At the DFT-HSE06 level, antimony incorporated on the tellurium sublattice in Pd₂MnTe₄ [I4₁/amd] (substituted fraction x = 1/16) (remark: doubtful: it includes the strain energy of another functional's geometry) shows an energy of substitution of 0.13 eV.

According to DFT-PBEsol, tantalum incorporated on the titanium sublattice in ZrTiMoCu [F4̄3m] (substituted fraction x = 1/8) has an energy of substitution of 0.32 eV.

At the r²SCAN+D3(BJ) level, iodine incorporated on the selenium sublattice in MgAgSe₂O₆ [C2/m] (substituted fraction x = 1/6) shows an energy of substitution of 1.37 eV.

At the DFT-PBEsol level, tin incorporated on the indium sublattice in LiInSi₂O₆ pyroxene (substituted fraction x = 1/4) shows an energy of substitution of 1.57 eV.

According to DFT-HSE06, phosphorus incorporated on the aluminum sublattice in chalcopyrite AgAlSe₂ (substituted fraction x = 1/8) (remark: doubtful: it includes the strain energy of another functional's geometry) has an energy of substitution of 4.16 eV.

According to DFT (LDA), magnesium incorporated on the germanium sublattice in Hf₂Ge [I4/mcm] (substituted fraction x = 1/8) (remark: doubtful: it includes the strain energy of another functional's geometry) has an energy of substitution of 3.29 eV.

At the DFT-r2SCAN level, zirconium incorporated on the tantalum sublattice in Ta₂O₅ [Cmmm] (substituted fraction x = 1/8) shows an energy of substitution of 0.93 eV.

At the BEEF-vdW level, zirconium incorporated on the titanium sublattice (site 1 of 5) in Ti₅Ta₃N₄ [P4mm] (substituted fraction x = 1/20) shows an energy of substitution of 0.61 eV.

According to DFT-HSE06, mercury incorporated on the gold sublattice (site 3 of 4) in Pd₃Au₈ [C2/m] (substituted fraction x = 1/24) has an energy of substitution of -0.29 eV.

At the r²SCAN+SOC level, zinc incorporated on the magnesium sublattice (next to 7 Ag, 4 Mg and 3 Pd) in Mg₄Pd₂Ag₃ [P3̄m1] (substituted fraction x = 1/16) (remark: doubtful: it includes the strain energy of another functional's geometry) shows an energy of substitution of 0.27 eV.

According to DFT-PBEsol, hafnium incorporated on the zirconium sublattice (site 3 of 5) in ScZr₁₂Zn₃ [P4/mmm] (substituted fraction x = 1/24) has an energy of substitution of 0.12 eV.

According to DFT-r2SCAN, Ni substituting for Pd (site 2 of 3) in Pd3Bi2S2 [C2/m] (1 in 12) has an energy of substitution of 0.19 eV.

According to PET-OMat-S (machine-learned potential), nickel incorporated on the cobalt sublattice in B2 CoAl [Pm3̄m] (substituted fraction x = 1/16) has an energy of substitution of 0.04 eV.

According to WC, As substituting for O in Li2O [Fm-3m] (1 in 16) (remark: doubtful: it includes the strain energy of another functional's geometry) has an energy of substitution of 7.75 eV.

According to r²SCAN+SOC, iodine incorporated on the tellurium sublattice (site 1 of 4) in Cd₃STe₂ [P1] (substituted fraction x = 1/8) (remark: doubtful: it includes the strain energy of another functional's geometry) has an energy of substitution of 0.58 eV.

At the DFT (LDA) level, Pb substituting for In (next to 6 Au and 4 Cu) in Au3CuIn2 [P4mm] (1 in 8) (remark: doubtful: it includes the strain energy of another functional's geometry) shows an energy of substitution of 0.78 eV.